* La1 Se2 [C2/m]: PET-OMAD-S (machine-learned potential) formation enthalpy -1.5 eV atom⁻¹
* MoZnSb [I4mm]: r2SCAN volume per atom 17 Å^3/atom
* Hf1 S3 Se1 Ta1 [P3m1]: rVV10 volume per atom 22 Å^3/atom
* Cd3 S2 Te1 [C2]: PBEsol volume per atom 24 Å^3/atom
* Nb1 Pb1 Rh1 [F-43m]: WC hole conductivity effective mass (directional harmonic mean) 0.433 m0
* Ba1 N2 Sn1 [P4/nmm]: r2SCAN formation enthalpy -0.4 eV atom⁻¹
* Na3LuBrCl5 [P1]: HSE06 (remark: without LO-TO splitting) highest optical phonon frequency at Γ 263 cm-1
* C1 F2 N2 Sr2 [P-3m1]: PBEsol bulk modulus B0 67 GPa
* As1 Cd4 I2 Sb1 [I-4]: SCAN+rVV10 volume per atom 35 Å^3/atom
* Zr2SSe2Te [P3m1]: BEEF-vdW formation enthalpy -1.3 eV atom⁻¹
* Ga1 N6 Sc5 [P2/m]: r2SCAN formation enthalpy -1.8 eV atom⁻¹
* F2 H5 N1 [Imm2]: vdW-DF3-opt1 lowest optical phonon frequency at Γ (imaginary shown as negative) 100.4 cm-1
* Ga3 In3 S1 Se5 [Cm], +1% isotropic strain within the (001) plane: r2SCAN+D3(BJ) E_strain 0.939 meV per atom, mean biaxial stress (tension positive) 0.553 GPa
* B1 Cd2 [P-3m1]: PBEsol lowest optical phonon frequency at Γ (imaginary shown as negative) 34.10 cm-1
* C3 Mg2 [C2/m]: PBEsol volume per atom 11 Å^3/atom
* Ag1 Bi1 Sr1 [P63mc], in the unit cell of CaAgBi: mBJ calculated Eg^dir 0.267 eV
* In1 O4 Rb2 Tl1 [P2/m], under biaxial strain of +2% in the (010) plane, other dimensions fixed: WC calculated energy band gap 1.1 eV
* Hf1 N3 Ti1 V1 [P3m1]: PET-OMat-S (machine-learned potential) volume per atom 10 Å^3/atom
* Mo1 Nb1 Ru1 Ti1 [F-43m]: PBEsol lowest optical phonon frequency at Γ (imaginary shown as negative) 201.4 cm-1
* Cd1 Mg1 O4 Zn2 [Pmm2]: r2SCAN-L (remark: doubtful) hole conductivity effective mass (directional harmonic mean) 0.657 m0
* Br1 F5 [Cmc21]: rVV10 (remark: doubtful: it relaxed to a cell whose proportions differ from the given one's by over 8%) calculated energy band gap 2.9 eV
* Cd1 Mg1 Mn4 Te6 [P3m1]: HSE06 (remark: not the ground state) calculated energy band gap 1.9 eV
* In1 Mn1 Sn1 [P4/nmm]: PBEsol magnetic moment per atom 1.0 μB/atom
* Al2 As1 In2 P1 Sb2 [C2]: SCAN (remark: doubtful: it includes the strain energy of another functional's geometry) formation enthalpy -0.3 eV atom⁻¹
* As1 Au1 O4 [C2/c]: r2SCAN (remark: without LO-TO splitting) highest optical phonon frequency at Γ 865 cm-1
* Zn4InHg3Al4 [I4mm]: HSEsol+SOC (remark: doubtful: it includes the strain energy of another functional's geometry) mixing energy relative to ZnInAl and ZnHgAl in the P4/nmm structure 6.446 meV per atom
* Ir1 Zr2 [I4/mcm]: r2SCAN lowest optical phonon frequency at Γ (imaginary shown as negative) 83.93 cm-1
* F1 In1 O3 Sr2 [P4/nmm]: optB86b-vdW hole conductivity effective mass (directional harmonic mean) 0.850 m0
* MgVO2 [C2/m], +2% uniaxial strain along [100]: HSE06 volume per atom 10 Å^3/atom
* tetragonal zircon BiVO4 [I41/amd], +1.6% biaxial strain in the (001) plane: HISS calculated Eg^dir 4.416 eV
* InGaPSb [Pmm2], +3% biaxial strain in the (100) plane, other dimensions held: MS0 calculated energy band gap 0.0 eV
* La1 Ni3 Si1 [P4mm]: HSE06 calculated energy band gap 0.0 eV